DFT results

pyrochlore Y2Mn2O7 by r2SCAN+rVV10 → gain of a non-collinear order over the lowest collinear one 0.0 meV per magnetic atom, gain of a non-collinear order with the crystal held 0.0 meV per magnetic atom, gain of a non-coplanar order over the lowest flat or collinear one 0.0 meV per magnetic atom, gain of the lowest order found, collinear or not, over the try's own 0.0 meV per magnetic atom, net moment per magnetic atom with spins free to turn 3.00 μB, magnetisation with spins free to turn 0.58 T
L21 Fe2MnSi by DFT-r2SCAN → gain of a non-collinear order over the lowest collinear one 0.0 meV per magnetic atom, gain of a non-collinear order with the crystal held 0.0 meV per magnetic atom, gain of a non-coplanar order over the lowest flat or collinear one 0.0 meV per magnetic atom, gain of the lowest order found, collinear or not, over the try's own 0.0 meV per magnetic atom, net moment per magnetic atom with spins free to turn 0.00 μB, magnetisation with spins free to turn 0.00 T
SrLaMnTaO6 (No. 7) by DFT-r2SCAN → gain of a non-collinear order over the lowest collinear one 0.0 meV per magnetic atom, gain of a non-collinear order with the crystal held 0.0 meV per magnetic atom, gain of a non-coplanar order over the lowest flat or collinear one 0.0 meV per magnetic atom, gain of the lowest order found, collinear or not, over the try's own 0.0 meV per magnetic atom, net moment per magnetic atom with spins free to turn 0.00 μB, magnetisation with spins free to turn 0.00 T
Mn-Fe-Ga compound Mn4FeGa (No. 12) by DFT-r2SCAN → gain of a non-collinear order over the lowest collinear one 0.0 meV per magnetic atom, gain of a non-collinear order with the crystal held 0.0 meV per magnetic atom, gain of a non-coplanar order over the lowest flat or collinear one 0.0 meV per magnetic atom, gain of the lowest order found, collinear or not, over the try's own 0.0 meV per magnetic atom, net moment per magnetic atom with spins free to turn 0.00 μB, magnetisation with spins free to turn 0.00 T
Co2MnSn (Fm-3m) by DFT-r2SCAN → gain of a non-collinear order over the lowest collinear one 0.0 meV per magnetic atom, gain of a non-collinear order with the crystal held 0.0 meV per magnetic atom, gain of a non-coplanar order over the lowest flat or collinear one 0.0 meV per magnetic atom, gain of the lowest order found, collinear or not, over the try's own 0.0 meV per magnetic atom, net moment per magnetic atom with spins free to turn 1.73 μB, magnetisation with spins free to turn 1.15 T
strontium cadmium iridium oxide (Sr2CdIrO6) (No. 14) by DFT-r2SCAN → gain of a non-collinear order over the lowest collinear one 0.0 meV per magnetic atom, gain of a non-collinear order with the crystal held 0.0 meV per magnetic atom, gain of a non-coplanar order over the lowest flat or collinear one 0.0 meV per magnetic atom, gain of the lowest order found, collinear or not, over the try's own 0.5 meV per magnetic atom, net moment per magnetic atom with spins free to turn 0.00 μB, magnetisation with spins free to turn 0.00 T
yttrium ruthenium oxide (Y2Ru2O7) (No. 227) by DFT-r2SCAN → gain of a non-collinear order over the lowest collinear one 0.6 meV per magnetic atom, gain of a non-collinear order with the crystal held 4.0 meV per magnetic atom, gain of a non-coplanar order over the lowest flat or collinear one 0.6 meV per magnetic atom, gain of the lowest order found, collinear or not, over the try's own 1.1 meV per magnetic atom, angle between the nearest spins that lie on no one line 109 °, net moment per magnetic atom with spins free to turn 0.00 μB